First-principles data

formula & symmetry & method & volume [Å³ per atom] \\
\hline
Pd$_3$Cu$_3$Ag & P6$_3$/m & r2SCAN meta-GGA & 14 \\
Sc$_5$PdGa$_2$ & I4/mcm & r2SCAN meta-GGA & 21 \\